Simulation summary

Task: estimate the HSE12s result for Fe2P-type dicobalt phosphide.
Answer: density of states within about 0.4 eV of the Fermi level 0.156 states/eV per atom, spin polarisation near the Fermi level 46.89 % and largest spin moment on one atom 2.163 μB

Q: What does N12-SX give for a (010)-oriented surface of monoclinic Rb2TiBr4I2 (C2/m, No. 12) (7.5 Å thick film)?
A: The electron affinity is 4.21 eV.

Task: estimate the HSE result for a neutral P vacancy (site 2 of 2) in Rb2P3 (Fmmm) (30-atom cell, P-rich) (remark: doubtful: it includes the strain energy of another functional's geometry).
Answer: formation energy 1.84 eV

Q: What does HSE give for hexagonal Co2PdNi (P-6m2, No. 187)?
A: The density of states within about 0.2 eV of the Fermi level is 0.351 states/eV per atom, the spin polarisation near the Fermi level is -36.46 % and the largest spin moment on one atom is 2.159 μB.

Q: What does HSE give for a neutral Pd vacancy in ScPdGa (P-6m2) (36-atom cell, from the pure elements) (remark: doubtful: it includes the strain energy of another functional's geometry)?
A: The formation energy is 2.53 eV.

Q: What does GGA-PBEsol give for a (11-20)-oriented surface of hexagonal Ca5Mg (P-6m2, No. 187) (7.6 Å thick film)?
A: The surface energy is 0.53 J/m².

Task: estimate the r²SCAN result for tetragonal Si5C (P-4m2, No. 115).
Answer: density of states within about 0.4 eV of the Fermi level 0.039 states/eV per atom

Q: What does GGA-PBEsol give for a H dopant on a F site (site 3 of 4) in monoclinic Ba2WO3F4 (Cc, No. 9) (1/16 substitution) (remark: doubtful)?
A: The theoretical widest gap near the Fermi level is 2.145 eV.

Q: What does HSE give for a (100)-oriented surface of tetragonal CaAg2Ga2 (P4/nmm, No. 129) (4.3 Å thick film) (remark: doubtful)?
A: The density of states within about 0.2 eV of the Fermi level is 0.527 states/eV per atom.

Task: estimate the MACE-MPA-0 (machine-learned potential) result for tetragonal AgAlSiSe4 (I-4, No. 82).
Answer: elastic constant C44 23.22 GPa, highest zone-centre vibration of the computed cell 373.4 cm⁻¹, Poisson's ratio (Hill average) 0.291, longitudinal speed of sound in a polycrystal 3.493 km/s, transverse speed of sound in a polycrystal 1.897 km/s and elastic Debye temperature 214.2 K

Task: estimate the HISS+SOC result for orthorhombic YAlC (Cmcm, No. 63).
Answer: density of states within about 0.4 eV of the Fermi level 0.092 states/eV per atom

Task: estimate the r²SCAN result for a (110)-oriented surface of tetragonal CdSiN2 (I-42d, No. 122) (16.9 Å thick film).
Answer: electron affinity 3.87 eV

Task: estimate the GGA-PBEsol result for a neutral Ta vacancy (next to 1 Ta and 7 W) in orthorhombic Ta3W13 (Amm2, No. 38) (32 atoms/cell).
Answer: density of states within about 0.4 eV of the Fermi level 0.504 states/eV per atom

Q: What does HSE03 give for a (100)-oriented surface of tetragonal TaMnPt2 (I4/mmm, No. 139) (7.7 Å thick film)?
A: The magnetic moment is 0.94 μB per atom.

Task: estimate the r²SCAN result for a (001)-oriented surface of monoclinic LaBrI2 (P2_1/m, No. 11) (22.5 Å thick film).
Answer: ionization energy 6.78 eV

Q: What does GGA-PBEsol give for neutral antisite Y on the Pt sublattice in tetragonal Y2Pt2Bi (P4/mbm, No. 127) (30-atom supercell, referenced to the pure elements) (remark: doubtful)?
A: The formation energy is 2.62 eV.

Task: estimate the HSE result for orthorhombic ZrNb2P (Cmcm, No. 63).
Answer: density of states within about 0.4 eV of the Fermi level 0.352 states/eV per atom

Task: estimate the TPSS result for a neutral Ag vacancy (9-fold site) in hexagonal Mg6YAg4 (P-6m2, No. 187) (33-atom supercell, referenced to the pure elements) (remark: doubtful: it includes the strain energy of another functional's geometry).
Answer: formation energy 0.45 eV

Q: What does r²SCAN give for a Lu dopant on a Eu site in hexagonal EuAu5 (P6/mmm, No. 191) (1/6 substitution)?
A: The density of states within about 0.4 eV of the Fermi level is 1.194 states/eV per atom, the spin polarisation near the Fermi level is 73.09 %, the net spin moment of the cell is 35.5 μB and the largest spin moment on one atom is 6.528 μB.

Q: What does HSE give for a Zn dopant on an Au site in tetragonal Pd2AuIn (P4/mmm, No. 123) (1/8 substitution)?
A: The density of states within about 0.4 eV of the Fermi level is 0.195 states/eV per atom.

Q: What does GGA-PBEsol give for a Ni dopant on a Cu site (next to 4 Al and 8 Cu) in tetragonal Cu5Al4 (I4/mmm, No. 139) (1/15 substitution)?
A: The substitution energy is -0.74 eV.

Task: estimate the PBEsol+DMFT result for L10 CoPt.
Answer: largest lasting moment of a d shell in the paramagnet 1.240 μB and largest instantaneous moment of a d shell 1.786 μB

Task: estimate the PET-OMat-S (machine-learned potential) result for monoclinic Sc2Zr3C4 (C2/m, No. 12).
Answer: volume 14.6 Å³ per atom

Q: What does HSE give for a Br dopant on a B site in orthorhombic nickel monoboride (NiB) (Cmcm, No. 63) (1/12 substitution)?
A: The substitution energy is 6.89 eV.

Task: estimate the LDA result for the (010) surface of LiAuP2 (C2/m) (8.0 Å film).
Answer: work function 4.87 eV

Q: What does r²SCAN give for a (101)-oriented surface of tetragonal Y5Au4Al (P4/mmm, No. 123) (7.0 Å thick film)?
A: The surface energy is 1.33 J/m².

Q: What does HSE06@PBE give for monoclinic SnSi3O8 (C2, No. 5)?
A: The theoretical widest gap near the Fermi level is 5.479 eV and the theoretical gap between filled and empty levels is 5.479 eV.

Q: What does GGA-PBEsol give for a Ru dopant on a Fe site in orthorhombic Ac2FeN3 (Immm, No. 71) (1/6 substitution) (remark: doubtful: the cell isn't fully relaxed)?
A: The net spin moment of the cell is 2.123 μB and the largest spin moment on one atom is 2.033 μB.

Task: estimate the optB88-vdW result for a (10-10)-oriented surface of hexagonal ScPd2Ga (P6_3/mmc, No. 194) (3.7 Å thick film).
Answer: work function 4.06 eV

Q: What does r²SCAN give for a neutral Ru vacancy (6-fold site) in rhombohedral Ta6Ru7 (R-3m, No. 166) (Ta-rich limit, 52-atom supercell)?
A: The formation energy is 1.56 eV.

Q: What does MACE-MPA-0 (machine-learned potential) give for triclinic SrAs2SeS3 (P1, No. 1)?
A: The volume is 28.8 Å³ per atom.

Q: What does r2SCAN+rVV10 give for a neutral As-on-P antisite (site 2 of 6) in In2Ga2P3As (Pm) (32-atom cell, from the pure elements)?
A: The formation energy is 0.04 eV.